Computed values

NbTa<sub>3</sub>N<sub>4</sub>O<sub>4</sub> [Cm, No. 8], -3% biaxial strain in the (100) plane, other dimensions held
functional: SevenNet-l3i5 (machine-learned potential)
strain energy E<sub>s</sub>: 37.96 meV/atom
average in-plane stress (σ<sub>xx</sub> + σ<sub>yy</sub>)/2 (tensile > 0): -15.33 GPa

ordered Sn<sub>0.25</sub>Si<sub>0.75</sub>O<sub>2</sub> [C2, No. 5]
functional: rigid-ion Morse (force field)
compression modulus: 10 GPa

YCo<sub>6</sub>Ge<sub>6</sub> (yttrium cobalt germanide) [P6/mmm, No. 191]
functional: DFT (PBEsol)
E<sub>f</sub>: -0.33 eV per atom

tantalum arsenide [Fm-3m, No. 225]
functional: DFT (PBE)
average volume per atom: 18.2 Å3/atom

Pd<sub>3</sub>Ni<sub>3</sub>Mn<sub>2</sub>N<sub>2</sub> (palladium nickel manganese nitride) [P4mm, No. 99]
functional: MACE-MPA-0 (machine-learned potential)
lowest zone-center optical phonon frequency (negative if imaginary): 38.38 cm-1

Sr<sub>2</sub>FeOsO<sub>6</sub> (strontium iron osmium oxide) [Fm-3m, No. 225], +3% biaxial strain in the (111) plane
functional: DFT (PBEsol)
net magnetization: 0.44 Bohr magnetons per atom

CoNi<sub>3</sub>Si<sub>8</sub> (cobalt nickel silicide) [Cmmm, No. 65]
functional: DFT (r2SCAN)
remark: doubtful: it includes the strain energy of another functional's geometry
E<sub>f</sub>: -0.40 eV per atom

ZrMoS<sub>4</sub> (zirconium molybdenum sulfide) [P2/m, No. 10]
functional: hybrid DFT (HSE06)
highest spin moment of any atom: 1.145 μ_B

ordered Cd<sub>0.25</sub>Zn<sub>0.75</sub>O [Pm, No. 6]
functional: MACE-MPA-0 (machine-learned potential)
average volume per atom: 13.4 Å3/atom

MoSeTe [P-6m2, No. 187], -0.75% biaxial strain in the (0001) plane
functional: HSE06@PBE
calculated E<sub>gap</sub>: 1.00 eV

SnSi<sub>2</sub>Ge<sub>3</sub> [I-4m2, No. 119]
functional: DFT (PBEsol)
calculated E<sub>g</sub>^dir: 0.152 eV

TaSbBr [P3m1]
functional: optB88-vdW
remark: doubtful
D(E) averaged from about 0.2 eV below to about 0.2 eV above E<sub>F</sub>: 0.487 states/eV per atom